Simulation summary

orthorhombic CrPd2Cu (Fmmm, no. 69) | PBEsol (remark: doubtful: it relaxed to a cell whose proportions differ from the given one's by over 8%) | volume: 14 Å^3/atom